First-principles data

bare Mo(110), reaction Et2S2 → C2H5S* + C2H5S* (Et2S2 = diethyl disulfide), 1.12 nm² cell
functional: optB88-vdW//r²SCAN+rVV10
remark: not checked against measurements
reaction energy (from the separated reactants to the adsorbed products): -5.19 eV

diamond cubic silicon, B_Si–Pt_Si, charge 0, spin 1/2, about C3v symmetry, nucleus: Si with 4 Si at 2.35 to 2.37 Å, 6.14 Å from the atom with the most spin, mean of 3 alike
functional: r²SCAN on HSE06 geometries
net spin on the atom (in its Voronoi cell): 0.034 electrons